Calculated properties

Formula & Space group & Theory & Average volume per atom [Å^3/atom] \\
\hline
Fr2OsF6 & P-3m1 & DFT (r2SCAN) & 20.0 \\